Simulation summary

Task: estimate the r2SCAN+U result for BaNi2TeO6 (P312).
Answer: mass per unit volume 5.42 g/cc